We ran RPBE on Nb self-diffusion along the Σ5 (210)[001] symmetric tilt grain boundary in bcc Nb (remark: the same calculation in r2SCAN missed its lab check; may depend on the cell's width) and found that its Nb self-interstitial migration energy along [1-20] is 1.64 eV.